DFT results

Task: estimate the r2SCAN result for antiperovskite Nd3SnN in Pm-3m (remark: 4f moments left out).
Answer: magnetic moment 0.00 μB/atom

Task: estimate the r2SCAN+rVV10 result for K4BeAs2 in R-3m, No. 166.
Answer: magnetic moment 0.00 μB/atom

Task: estimate the r2SCAN result for Ba3Lu2O6 in I4/mmm, No. 139.
Answer: magnetic moment 0.00 μB/atom

Task: estimate the r2SCAN+rVV10 result for ordered Pd2Sn0.5Si0.5 in Pmc21, No. 26.
Answer: magnetic moment 0.00 μB/atom

Task: estimate the r2SCAN result for Sr3Al3N5 in P-1.
Answer: magnetic moment 0.00 μB/atom

Task: estimate the r2SCAN+U result for Ba2CoO4 in P21/c.
Answer: magnetic moment 0.00 μB/atom

Task: estimate the r2SCAN result for ordered ZnSe0.25S0.75 in R3m, No. 160.
Answer: magnetic moment 0.00 μB/atom

Task: estimate the r2SCAN+rVV10 result for monoclinic CsSnCl3 in P21/c.
Answer: magnetic moment 0.00 μB/atom

Task: estimate the r2SCAN result for BaCrN2 in Cmce, No. 64.
Answer: magnetic moment 0.00 μB/atom

Q: What does r2SCAN+rVV10 give for SrZrGeO5 in C2/c?
A: The magnetic moment is 0.00 μB/atom.

Task: estimate the r2SCAN result for Th2PdSi3 in Fmmm, No. 69.
Answer: magnetic moment 0.00 μB/atom

Task: estimate the r2SCAN result for Sc5GeS5 in C2/m, No. 12.
Answer: magnetic moment 0.00 μB/atom

Q: What does r2SCAN+U give for SrFe2(P2O7)2 in P-1, No. 2?
A: The magnetic moment is 0.00 μB/atom.

Task: estimate the HSE06 result for ceria (ceric oxide).
Answer: magnetic moment 0.00 μB/atom

Task: estimate the r2SCAN result for Ni3AlO6 in R3 (remark: the magnetic order is undecided).
Answer: magnetic moment 0.30 μB/atom

Task: estimate the r2SCAN result for magnesium dicarbide in P42/mnm, No. 136.
Answer: magnetic moment 0.00 μB/atom